Computed values

| formula | symmetry | case | functional | theoretical band gap [eV] |
|---|---|---|---|---|
| PtTi4Al5 | P4/m | uniaxial [001] strain of +2.4%, laterally clamped | BLYP | 0.00 |
| Rb2AgBr7 | I4/mmm | - | DD-RSH-CAM | 1.46 |